Compound, System, Theory, Remark, Ionization energy [eV]
InSbSe2Te, "isolated sheet, bilayer, 0° twist, Te atop In", RPBE+D3, doubtful, 5.55
cadmium chloride, "isolated sheet, bilayer, 0° twist, Cl atop Cl", MS2, -, 8.26
indium monoselenide, isolated sheet, r2SCAN meta-GGA, -, 6.30
SnSb2Te4, "sheet, two layers, turned 180°, Te over Te", DFT-LDA, -, 5.15
Sb2Se2Te, "isolated sheet, bilayer, 180° twist, Se on top of Te", r²SCAN+D3(BJ), -, 5.36
zirconium disulfide, "isolated sheet, bilayer, one layer rotated by 180°, S directly above S", DFT-LDA, -, 6.47
ScGe2SbS5, isolated sheet, DFT-LDA, doubtful, 6.47
WSSe, "isolated sheet, bilayer, 0° twist, S atop W", PBE+D3(BJ), doubtful, 4.33
lead bromide, "isolated sheet, bilayer, parallel stacking, Br above subsurface Br", DFT (PBEsol), -, 6.90
gallium(II) sulfide, "isolated sheet, bilayer, 180° twist, S above a hollow site", HSE06+D3(BJ), -, 6.47
GeSb2S4, sheet, DFT-LDA, doubtful, 5.23
tungsten disulfide, "isolated sheet, bilayer, 180° twist, S on top of W", DFT-LDA, -, 5.19
MoSSe, "isolated sheet, bilayer, 180° twist, S above a hollow site", vdW-DF-C09, doubtful, 4.71
SbGaSe2S, "isolated sheet, bilayer, 180° twist, Se on top of Sb", HSEsol, doubtful, 5.49
SnSSe, isolated sheet, r²SCAN+D3(BJ), doubtful, 6.36
VPO3, "isolated sheet, bilayer, parallel stacking, O above subsurface O", HSE06 hybrid DFT, "doubtful: the cells may be in different spin or electronic states, so their differences needn't come from the stated change", 6.19
MoTe2, "sheet, two layers, turned 180°, Te over Mo", DFT (PBE), -, 4.77
SiSSe, "isolated sheet, bilayer, 0° twist, Se atop S", HSE06@PBE, doubtful, 6.32
molybdenum disulfide, isolated sheet, HSEsol, -, 6.41
WSeTe, "isolated sheet, bilayer, 180° twist, Te on top of Se", r2SCAN meta-GGA, doubtful, 5.47
tin disulfide, "isolated sheet, 2L, θ = 180°, S aligned over a deeper S atom", HSE06+D3(BJ), -, 7.30
MoSeTe, "sheet, two layers, turned 180°, Te over Se", revPBE, doubtful, 5.40
CdInAlS4, "isolated sheet, bilayer, parallel stacking, S above subsurface S", DFT-LDA, doubtful, 5.04
platinum disulfide, "isolated sheet, bilayer, one layer rotated by 180°, S directly above S", DFT (PBE), -, 6.04
Ga2SeS, "isolated sheet, bilayer, 180° twist, S above a hollow site", r²SCAN+D3(BJ), doubtful, 5.73
InS, "sheet, two layers, parallel, S over In", PBE+D3(BJ), -, 6.09
Zn2PI, "isolated sheet, bilayer, one layer rotated by 180°, I directly above I", PBE+D3(BJ), doubtful, 4.44
indium monotelluride, "isolated sheet, bilayer, 0° twist, Te atop Te", r²SCAN+rVV10, -, 5.44
BiAsSe2Te, "isolated sheet, bilayer, 0° twist, Te atop Bi", PBE+D3(BJ), doubtful, 5.67
ScBiSe2Te, "sheet, two layers, turned 180°, Te over Sc", DFT-LDA, doubtful, 6.38
GeSSe, isolated sheet, PBE+D3(BJ), doubtful, 5.57
Cd2AsI, isolated sheet, rSCAN, doubtful, 4.42